At the DFT (PBEsol) level, the (11-20) surface of hexagonal-diamond Ge [P63/mmc] (12.0 Å film, hydrogen-capped) shows an electron affinity of 3.54 eV.

According to DFT (PBEsol), a (101̄0) slab of diniobium carbide (Nb₂C) [P3̄m1] (10.8 Å film) has a surface energy of 3.35 J/m2.

According to DFT (r2SCAN), a neutral Cu-on-Al antisite (next to 8 Al, 1 Cu and 5 Ni) in Ni2CuAl3 [P4mm] (24-atom cell) has a density of states within about 0.4 eV of the Fermi level of 0.343 states/eV per atom.

At the DFT (PBEsol) level, a (010) slab of cesium peroxide (CsO) [Immm] (6.4 Å film) shows a calculated smallest direct gap of 1.232 eV.

At the DFT (PBEsol) level, ruthenium dioxide (RuO₂) [P4₂/mnm] shows a resistivity times mean free path, ρλ (along c) of 11.11 10⁻¹⁶ Ω m².

According to AM05, the CaMg(112̄0) surface [R3̄m] (11.1 Å film) has a density of states within about 0.2 eV of the Fermi level of 1.012 states/eV per atom.

According to r2SCAN+rVV10, a neutral In vacancy (V_{In}) (next to 1 As and 3 P) in In₄P₃As [Amm2] (32-atom cell, from the pure elements) (remark: doubtful: it includes the strain energy of another functional's geometry) has a defect formation energy of 4.49 eV.

According to DFT (r2SCAN), ErPt₅ [Cmmm] has a net moment of 0.47 μB/atom.

According to hybrid DFT (HSE06), HgZn₃S₄ [Pm] (under +2% of biaxial strain in the (010) plane ({11-20} on the underlying hexagonal axes)) has a calculated widest gap near the Fermi level of 2.088 eV and a calculated gap between filled and empty levels of 2.088 eV.

According to DFT (PBE), Al₂InN₃ [P3̄m1] has a lattice constant a of 3.028 Å, a lattice constant c of 7.517 Å, a density of 5.864 g/cm³, a mean distance to the nearest neighbour of 2.114 Å and a shortest distance between two atoms of 2.073 Å.

At the DFT (r2SCAN) level, the B1 strontium oxide(110) surface (9.1 Å film) shows an ionization energy of 3.13 eV.

At the AM05 level, Ti₂CoAl₃ [Pmm2] (remark: doubtful: it includes the strain energy of another functional's geometry) shows an energy of formation of -0.39 eV/atom.